First-principles data

| crystal | symmetry | method | remark | calculated energy gap [eV] |
|---|---|---|---|---|
| PdCu₂Tl₃F₉ | P3̄m1, trigonal | HSE06 | - | 2.69 |
| C19H12F4I2O2S | P-1 | r2SCAN+rVV10 | - | 3.08 |
| Mo₄Na₂O₁₃ | P1̄, triclinic | HSE06 | - | 3.36 |
| VCs₂Cl₃F | Immm, orthorhombic | HSE06 | - | 3.98 |
| Al₂TeSe₄ | I4/m, tetragonal | GW (G₀W₀@r2SCAN) | - | 2.52 |
| Na₂NiN₆H₁₄ | I4/m, tetragonal | HSE06 | - | 3.60 |
| ZnMnLa₂As₂O₂ | P4̄m2, tetragonal | HSE06 | - | 1.92 |
| BiCuO2 | C2/m | HSE06 | - | 2.06 |
| MoLa₃O₇ | P2₁2₁2₁, orthorhombic | HSE06 | - | 1.99 |
| Sn₂AlAu₅ | C2/m, monoclinic | HSE06 | - | 0.00 |
| C₇H₁₁N₃O₃ | P1̄, triclinic | HSE06 | - | 3.64 |
| InMg₂AgS₄ | I4̄2m, tetragonal | GW (G₀W₀@r2SCAN) | - | 3.26 |
| Ag7Au2 | P-62m | r²SCAN | - | 0.00 |
| Os₃YO₉ | P2₁/m, monoclinic | HSE06 | - | 1.41 |
| Al₂Pt₂PdFeTi₂ | P4̄m2, tetragonal | r²SCAN | - | 0.00 |
| PtCs₂Br₂Cl₄ | I4/mmm, tetragonal | HSE06 | - | 2.62 |
| ScAsS | P4/nmm, tetragonal | HSE06 | - | 0.00 |
| ZnSrAsH | P4/nmm, tetragonal | HSE06 | - | 1.38 |
| WYO₄ | C2, monoclinic | HSE06 | - | 0.68 |
| HgPtBa₄I₂ | P2/m, monoclinic | HSE06 | - | 0.00 |
| C₉H₁₀CuN₆O | P1̄, triclinic | r2SCAN+rVV10 | - | 1.53 |
| Ca3Mg4 | I4/mmm | r²SCAN | - | 0.00 |
| Au₄Pt₂Pd₃ | C2/m, monoclinic | r²SCAN | - | 0.00 |
| Y₂TlLiS₄ | Cmcm, orthorhombic | HSE06 | - | 2.32 |
| C₁₂H₁₄CoF₂N₂O₈ | C2/m, monoclinic | HSE06 | - | 3.79 |
| LiCd₂Se₂O₇H | P2₁/c, monoclinic | HSE06 | - | 5.12 |
| MgBiF₆ | P3̄1c, trigonal | HSE06 | - | 1.31 |
| Ag₃SbCl₈ | C222, orthorhombic | HSE06 | - | 1.38 |
| BeBiKF₆ | P2₁/m, monoclinic | HSE06 | - | 6.93 |
| Fe2Pd9Sn | P4/mmm | HSE06 | - | 0.00 |
| NaTlCd2Cl6 | C2/c | r2SCAN+rVV10 | - | 3.78 |
| DyIBr₂ | C2/m, monoclinic | r2SCAN+rVV10 | 4f levels left out | 3.56 |